Calculated properties

r²SCAN gives CaAg2CuF8 (I-4) (on the lattice of BaAg2CuF8) a net spin moment of 0.03 μB per atom.
r2SCANh predicts that CdAl4Se7 (C2/c) has a calculated bandgap energy of 1.96 eV.
SevenNet-0 (machine-learned potential) predicts that Sc4SeTe2 (R-3m, No. 166) has a volume of 24.1 Å^3/atom.
HSE06 gives Al5Ni2Hf (I4/mmm, No. 139) a density of states within about 0.2 eV of the Fermi energy of 0.219 states/eV per atom.